Computed values

Crystal; Space group; Case; Functional; Remark; Result
RbNiAlF6; Imma; -; DFT-r2SCAN; -; net spin moment 0.00 μB/atom
GaAl5Sb6; Pm; +3.38% shear strain between [010] and [100]; HSE06@PBE; -; calculated band gap 1.30 eV
NiSi₃P₄; I4̄2m; biaxial ε∥ = -0.75%, (110) plane; DFT-PBEsol; -; "strain-induced change in total energy 1.422 meV/atom; mean biaxial stress (tension positive) -1.731 GPa"
cubic SrVO₃; -; 12 GPa; DFT-PBE; -; "elastic stiffness constant C44 127.7 GPa; ν_VRH 0.262; longitudinal wave velocity of the polycrystalline aggregate 8.465 km s⁻¹; polycrystalline shear wave velocity 4.806 km s⁻¹; Debye temperature ΘD from the average sound velocity 718.6 K"
FePtNi₆; Fm3̄m; ε_[111] = -4.5%, uniaxial; EAM (force field); -; "strain-induced change in total energy 21.76 meV/atom; axial stress under uniaxial loading (tensile positive) -13.84 GPa"
SnSi7C8; R3m; -; PET-MAD-S 1.6 (machine-learned potential); -; lowest zone-center optical phonon frequency (negative if imaginary) 77.87 cm-1
ordered AlP₀.₅As₀.₅; P3m1; biaxial ε∥ = +2%, (0001) plane; GW (G0W0 from PBE); -; calculated band gap 2.25 eV
Fe₂Co₃Pt₇Cu₂; P4mm; -; DFT-PBEsol; -; formation energy per atom -0.14 eV atom⁻¹
GeSi₂; Imm2; -; PW91; -; lowest zone-center optical phonon frequency (negative if imaginary) 101.9 cm-1
Hf₂NbMoN₄; P3m1; -; PET-OMat-S (machine-learned potential); -; "elastic stiffness constant C44 146.3 GPa; ν_VRH 0.275; longitudinal wave velocity of the polycrystalline aggregate 6.430 km s⁻¹; polycrystalline shear wave velocity 3.583 km s⁻¹; Debye temperature ΘD from the average sound velocity 528.0 K"
YCuOS; Pmm2; at 15 GPa; DFT-PBE; -; calculated band gap 0.00 eV
Cs4SbFeO5; Cm; -; DFT-r2SCAN; -; highest spin moment of any atom 3.860 Bohr magnetons
LaAuO2; R-3m; -; DFT-HSE06; -; calculated smallest direct gap 3.918 eV
B₂AsSb; P3m1; biaxial ε∥ = -2.4%, (0001) plane; PW91; -; "strain-induced change in total energy 17.71 meV/atom; mean biaxial stress (tension positive) -7.486 GPa"
cubic AlLaO₃; Pm3̄m; ε_[110] = +1%, uniaxial; DFT-r2SCAN; doubtful; mh* (harmonic average over directions) 0.965 m_e
Nb₄CN₃; Pm3̄m; -; DFT-PBE; -; "ν_VRH 0.288; longitudinal wave velocity of the polycrystalline aggregate 7.936 km s⁻¹; polycrystalline shear wave velocity 4.327 km s⁻¹; Debye temperature ΘD from the average sound velocity 648.1 K"
ordered Sn₀.₅Ge₁.₅Pb; I4̄m2; -; DFT-PBEsol; -; formation energy per atom 0.21 eV atom⁻¹
BiSbTe₃; -; free-standing 2D crystal; DFT-HSE06; doubtful; EA 4.42 eV
ordered Sn₀.₂₅Si₁.₂₅Ge₀.₅C; P3m1; biaxial ε∥ = -1.5%, (101̄0) plane; PET-MAD-S 1.6 (machine-learned potential); -; "strain-induced change in total energy 5.965 meV/atom; mean biaxial stress (tension positive) -4.583 GPa"
YCd; Pm-3m; on the lattice of YZn; optB88-vdW; without LO-TO splitting; highest Γ-point phonon frequency 155 cm-1
InGaAlSb₃; Cm; -; SevenNet-0 (machine-learned potential); -; lowest zone-center optical phonon frequency (negative if imaginary) 48.83 cm-1
In2SeS; P-6m2; -1% biaxial strain in the (0001) plane; vdW-DF-C09; -; volume per atom 27.2 A^3/atom
ordered TaW₀.₂₅Mo₀.₇₅N₂; C2/m; biaxial ε∥ = +2.25%, (010) plane; PET-OMat-S (machine-learned potential); -; volume per atom 10.8 A^3/atom
Mn₂CoNiGe₂; P6̄m2; -; rev-vdW-DF2; -; volume per atom 12.2 A^3/atom
InGaN2; P3m1; -3% biaxial strain in the (11-20) plane; DFT-PBEsol; -; "lattice parameter along the a axis 3.303 angstrom; c-axis lattice parameter 16.01 angstrom; D_calc 6.808 g/cc; average nearest-neighbor distance 1.989 angstrom; minimum distance from N to its nearest neighbors 1.900 angstrom; maximum distance from N to its first-shell neighbors 2.141 angstrom"
MAB phase Mo₂AlB₂; Cmmm; -; PET-OMat-S (machine-learned potential); -; lowest zone-center optical phonon frequency (negative if imaginary) 192.6 cm-1
InAlGe; P6₃/mmc; 4 GPa; DFT-PBEsol; -; (V − V0)/V0 -12.59 %
MnCoPtNi; Pmmm; -; DFT-PBEsol; -; "lattice parameter along the a axis 3.582 angstrom; b 3.611 angstrom; c-axis lattice parameter 3.669 angstrom; D_calc 12.87 g/cc; average nearest-neighbor distance 2.543 angstrom"
ordered In₀.₇₅Ga₀.₂₅Sb; P4̄3m; -; r2SCAN+rVV10; doubtful: it includes the strain energy of another functional's geometry; formation energy per atom -0.18 eV atom⁻¹
ZrTa₂; I4/mmm; ε_[001] = +3%, uniaxial; DFT-PBE; -; volume per atom 20.0 A^3/atom
Pb₂SnTiO₆; Pmm2; at the lattice parameters of Ba₂SnTiO₆; DFT-PBE; -; lowest zone-center optical phonon frequency (negative if imaginary) -116.2 cm-1
Ge2NPO; Cc; +2.4% biaxial strain in the (001) plane; PET-OMat-S (machine-learned potential); -; volume per atom 17.8 A^3/atom